Y2Mg3Ga2 (space group C2/m) by r2SCAN meta-GGA => absorption cross section per particle volume (C_abs/V) for a small sphere immersed in water, 400 to 700 nm 20 μm²/μm³, absorption cross section per particle volume (C_abs/V) for a small sphere immersed in water, 700 to 1350 nm 6.4 μm²/μm³
orthorhombic InCu5Y12 (space group Immm) by r2SCAN meta-GGA => absorption cross section per particle volume (C_abs/V) for a small sphere immersed in water, 400 to 700 nm 23 μm²/μm³, absorption cross section per particle volume (C_abs/V) for a small sphere immersed in water, 700 to 1350 nm 5.3 μm²/μm³
tetragonal AuWHf2 (space group P4/mmm) by r2SCAN meta-GGA => absorption cross section per particle volume (C_abs/V) for a small sphere immersed in water, 400 to 700 nm 13 μm²/μm³, absorption cross section per particle volume (C_abs/V) for a small sphere immersed in water, 700 to 1350 nm 6.9 μm²/μm³
monoclinic Ni2Mg5Sc4 (space group P2/m) by r2SCAN meta-GGA => absorption cross section per particle volume (C_abs/V) for a small sphere immersed in water, 400 to 700 nm 23 μm²/μm³, absorption cross section per particle volume (C_abs/V) for a small sphere immersed in water, 700 to 1350 nm 5.5 μm²/μm³
orthorhombic NiCr3V4 (space group Pmmm) by r2SCAN meta-GGA => absorption cross section per particle volume (C_abs/V) for a small sphere immersed in water, 400 to 700 nm 7.7 μm²/μm³, absorption cross section per particle volume (C_abs/V) for a small sphere immersed in water, 700 to 1350 nm 4.7 μm²/μm³
cubic PtSrSi (space group P213) by r2SCAN meta-GGA => absorption cross section per particle volume (C_abs/V) for a small sphere immersed in water, 400 to 700 nm 17 μm²/μm³, absorption cross section per particle volume (C_abs/V) for a small sphere immersed in water, 700 to 1350 nm 5.9 μm²/μm³
Hf2TiAl (space group Pmma) by r2SCAN meta-GGA => absorption cross section per particle volume (C_abs/V) for a small sphere immersed in water, 400 to 700 nm 15 μm²/μm³, absorption cross section per particle volume (C_abs/V) for a small sphere immersed in water, 700 to 1350 nm 3.9 μm²/μm³
Mn2CuSb3 (space group P-4m2) by r2SCAN meta-GGA => absorption cross section per particle volume (C_abs/V) for a small sphere immersed in water, 400 to 700 nm 12 μm²/μm³, absorption cross section per particle volume (C_abs/V) for a small sphere immersed in water, 700 to 1350 nm 4.2 μm²/μm³
tetragonal Al12MgSc3 (space group P4/mmm) by r2SCAN meta-GGA => absorption cross section per particle volume (C_abs/V) for a small sphere immersed in water, 400 to 700 nm 8.7 μm²/μm³, absorption cross section per particle volume (C_abs/V) for a small sphere immersed in water, 700 to 1350 nm 4.0 μm²/μm³
trigonal BaAsTeO6 (space group P312) by r2SCAN meta-GGA => absorption cross section per particle volume (C_abs/V) for a small sphere immersed in water, 400 to 700 nm 1.3 μm²/μm³, absorption cross section per particle volume (C_abs/V) for a small sphere immersed in water, 700 to 1350 nm 0.24 μm²/μm³
tetragonal Pt3NdB (space group P4mm) by r2SCAN meta-GGA => absorption cross section per particle volume (C_abs/V) for a small sphere immersed in water, 400 to 700 nm 12 μm²/μm³, absorption cross section per particle volume (C_abs/V) for a small sphere immersed in water, 700 to 1350 nm 2.9 μm²/μm³
Ni5SnB (space group P4/mmm) by r2SCAN meta-GGA => absorption cross section per particle volume (C_abs/V) for a small sphere immersed in water, 400 to 700 nm 17 μm²/μm³, absorption cross section per particle volume (C_abs/V) for a small sphere immersed in water, 700 to 1350 nm 4.4 μm²/μm³
hexagonal Zn3IrCa2 (space group P63/mmc) by r2SCAN meta-GGA => absorption cross section per particle volume (C_abs/V) for a small sphere immersed in water, 400 to 700 nm 22 μm²/μm³, absorption cross section per particle volume (C_abs/V) for a small sphere immersed in water, 700 to 1350 nm 5.2 μm²/μm³
tetragonal Al4Ga5 (space group I4/mmm) by r2SCAN meta-GGA => absorption cross section per particle volume (C_abs/V) for a small sphere immersed in water, 400 to 700 nm 1.7 μm²/μm³, absorption cross section per particle volume (C_abs/V) for a small sphere immersed in water, 700 to 1350 nm 0.56 μm²/μm³
hexagonal Sc3SiN2 (space group P63/mmc) by r2SCAN meta-GGA => absorption cross section per particle volume (C_abs/V) for a small sphere immersed in water, 400 to 700 nm 23 μm²/μm³, absorption cross section per particle volume (C_abs/V) for a small sphere immersed in water, 700 to 1350 nm 5.8 μm²/μm³
Zr2InSb2 (space group P4/mbm) by r2SCAN meta-GGA => absorption cross section per particle volume (C_abs/V) for a small sphere immersed in water, 400 to 700 nm 11 μm²/μm³, absorption cross section per particle volume (C_abs/V) for a small sphere immersed in water, 700 to 1350 nm 4.6 μm²/μm³
tetragonal Ga2Ag2La (space group P4/nmm) by r2SCAN meta-GGA => absorption cross section per particle volume (C_abs/V) for a small sphere immersed in water, 400 to 700 nm 25 μm²/μm³, absorption cross section per particle volume (C_abs/V) for a small sphere immersed in water, 700 to 1350 nm 5.6 μm²/μm³
cubic AuPd4Y (space group F-43m) by r2SCAN meta-GGA => absorption cross section per particle volume (C_abs/V) for a small sphere immersed in water, 400 to 700 nm 15 μm²/μm³, absorption cross section per particle volume (C_abs/V) for a small sphere immersed in water, 700 to 1350 nm 4.8 μm²/μm³
orthorhombic IrSr2B10 (space group Pbam) by r2SCAN meta-GGA => absorption cross section per particle volume (C_abs/V) for a small sphere immersed in water, 400 to 700 nm 13 μm²/μm³, absorption cross section per particle volume (C_abs/V) for a small sphere immersed in water, 700 to 1350 nm 9.4 μm²/μm³
monoclinic GaNi4Nb (space group C2/m) by r2SCAN meta-GGA => absorption cross section per particle volume (C_abs/V) for a small sphere immersed in water, 400 to 700 nm 9.6 μm²/μm³, absorption cross section per particle volume (C_abs/V) for a small sphere immersed in water, 700 to 1350 nm 5.0 μm²/μm³
NaYPd6O8 (space group Pm-3) by r2SCAN meta-GGA => absorption cross section per particle volume (C_abs/V) for a small sphere immersed in water, 400 to 700 nm 17 μm²/μm³, absorption cross section per particle volume (C_abs/V) for a small sphere immersed in water, 700 to 1350 nm 5.0 μm²/μm³
hexagonal Sn4Zn2Li3 (space group P63/mmc) by r2SCAN meta-GGA => absorption cross section per particle volume (C_abs/V) for a small sphere immersed in water, 400 to 700 nm 8.8 μm²/μm³, absorption cross section per particle volume (C_abs/V) for a small sphere immersed in water, 700 to 1350 nm 6.7 μm²/μm³
trigonal Cu2YCaSi2 (space group P-3m1) by r2SCAN meta-GGA => absorption cross section per particle volume (C_abs/V) for a small sphere immersed in water, 400 to 700 nm 33 μm²/μm³, absorption cross section per particle volume (C_abs/V) for a small sphere immersed in water, 700 to 1350 nm 5.0 μm²/μm³
cubic AlCrRh2 (space group Fm-3m) by r2SCAN meta-GGA => absorption cross section per particle volume (C_abs/V) for a small sphere immersed in water, 400 to 700 nm 14 μm²/μm³, absorption cross section per particle volume (C_abs/V) for a small sphere immersed in water, 700 to 1350 nm 3.1 μm²/μm³
Sr5Si6 (space group Cmmm) by r2SCAN meta-GGA => absorption cross section per particle volume (C_abs/V) for a small sphere immersed in water, 400 to 700 nm 10 μm²/μm³, absorption cross section per particle volume (C_abs/V) for a small sphere immersed in water, 700 to 1350 nm 11 μm²/μm³
SrAgSi (space group P-6m2) by r2SCAN meta-GGA => absorption cross section per particle volume (C_abs/V) for a small sphere immersed in water, 400 to 700 nm 38 μm²/μm³, absorption cross section per particle volume (C_abs/V) for a small sphere immersed in water, 700 to 1350 nm 7.0 μm²/μm³
LaYNi2P2 (space group P-3m1) by r2SCAN meta-GGA => absorption cross section per particle volume (C_abs/V) for a small sphere immersed in water, 400 to 700 nm 18 μm²/μm³, absorption cross section per particle volume (C_abs/V) for a small sphere immersed in water, 700 to 1350 nm 7.6 μm²/μm³
NiSbF (space group Pmmn) by r2SCAN meta-GGA => absorption cross section per particle volume (C_abs/V) for a small sphere immersed in water, 400 to 700 nm 19 μm²/μm³, absorption cross section per particle volume (C_abs/V) for a small sphere immersed in water, 700 to 1350 nm 7.0 μm²/μm³
orthorhombic ZnAg3Ca2 (space group Fmmm) by r2SCAN meta-GGA => absorption cross section per particle volume (C_abs/V) for a small sphere immersed in water, 400 to 700 nm 25 μm²/μm³, absorption cross section per particle volume (C_abs/V) for a small sphere immersed in water, 700 to 1350 nm 7.6 μm²/μm³
Ca2PtZn3Ga4 (space group P-4m2) by r2SCAN meta-GGA => absorption cross section per particle volume (C_abs/V) for a small sphere immersed in water, 400 to 700 nm 21 μm²/μm³, absorption cross section per particle volume (C_abs/V) for a small sphere immersed in water, 700 to 1350 nm 4.6 μm²/μm³
tetragonal ZnAuNi (space group I4mm) by r2SCAN meta-GGA => absorption cross section per particle volume (C_abs/V) for a small sphere immersed in water, 400 to 700 nm 21 μm²/μm³, absorption cross section per particle volume (C_abs/V) for a small sphere immersed in water, 700 to 1350 nm 4.8 μm²/μm³
tetragonal ZnPdNbTi (space group P4mm) by r2SCAN meta-GGA => absorption cross section per particle volume (C_abs/V) for a small sphere immersed in water, 400 to 700 nm 14 μm²/μm³, absorption cross section per particle volume (C_abs/V) for a small sphere immersed in water, 700 to 1350 nm 3.7 μm²/μm³